Computed values

## LiFe5 [P4/mmm, #123]
PET-OMat-S (machine-learned potential) results
cell volume per atom: 12.1 Å3/atom